r2SCAN+rVV10 run on ScAg2SbO5 (P2_1/c) finished: mass density = 6.40 g/cm³, energy relative to the most stable decomposition products = 65 meV atom⁻¹, crystal binding energy relative to isolated atoms = 4.80 eV per atom
r²SCAN run on ZnBaO (I4/mmm) finished: mass density = 6.33 g/cm³, energy relative to the most stable decomposition products = 69 meV atom⁻¹, crystal binding energy relative to isolated atoms = 3.92 eV per atom, density of states at the Fermi level = 0.10 per eV per atom
r²SCAN run on NbLaO (P4/nmm) finished: mass density = 7.83 g/cm³, energy relative to the most stable decomposition products = 75 meV atom⁻¹, crystal binding energy relative to isolated atoms = 6.37 eV per atom, density of states at the Fermi level = 0.76 per eV per atom
r²SCAN run on K3PbTi2C6N12 (R3) finished: mass density = 3.14 g/cm³, crystal binding energy relative to isolated atoms = 5.40 eV per atom, density of states at the Fermi level = 0.15 per eV per atom
r²SCAN run on IrBa3O5 (Pnnm) finished: mass density = 7.57 g/cm³, energy relative to the most stable decomposition products = -1 meV atom⁻¹, crystal binding energy relative to isolated atoms = 5.34 eV per atom, density of states at the Fermi level = 0.21 per eV per atom
r²SCAN run on NiTaB (Cmcm) finished: mass density = 12.63 g/cm³, energy relative to the most stable decomposition products = 31 meV atom⁻¹, crystal binding energy relative to isolated atoms = 6.91 eV per atom, density of states at the Fermi level = 0.33 per eV per atom
r2SCAN+U run on LiNiMnRuO6 (R3) finished: mass density = 5.39 g/cm³, energy relative to the most stable decomposition products = 23 meV atom⁻¹
r²SCAN run on ZnMnN2 (P1) finished: mass density = 5.51 g/cm³, energy relative to the most stable decomposition products = 83 meV atom⁻¹, crystal binding energy relative to isolated atoms = 3.79 eV per atom, density of states at the Fermi level = 0.14 per eV per atom